First-principles data

1. ZrO₂(1̄11) (monoclinic, fluorinated surface, 18.0 F/nm²), reaction Zr* + 4 F* + pyridine(g) → Zr vacancy + ZrF4(py)(g) (py = pyridine) at a top Zr atom (originally bonded to already come out onto the surface, 6.4 Å from its site, and has 6 F), after surface restructuring, in a cell of 1.33 nm²: ωB97M-V//r2SCAN+rVV10 (remark: not checked against measurements; the surface has many rebuilt forms, and lower ones may exist; the surface is metastable, as it has a lower form) overall reaction energy per atom removed 1.41 eV
2. bulk solid AlF₃ in R-3c, etch reaction AlF3(s) + 3 H(Me2amd)(g) → Al(Me2amd)3(g) + 3 HF(g) (Me2amd = N,N'-dimethylacetamidinate): RPBE//r2SCAN+rVV10 (remark: only r2SCAN+rVV10 has a lab check's verdict) overall reaction energy per atom removed 3.36 eV
3. Cu(111) + adatom, reaction Cu* + 2 HCl(g) + NH3(g) → CuCl2(NH3)(g) + H2(g) at the added Cu atom (originally bonded to 3 Cu), cell area 1.37 nm²: r2SCAN+rVV10 (remark: not checked against measurements) overall reaction energy per atom removed -0.81 eV
4. CoCl₂(101̄4), reaction Co* + 2 Cl* + pyridine(g) → Co vacancy + CoCl2(py)(g) (py = pyridine) at a top Co atom (originally bonded to 5 Cl), cell area 1.49 nm²: rev-vdW-DF2//r2SCAN+rVV10 (remark: not checked against measurements) overall reaction energy per atom removed 0.80 eV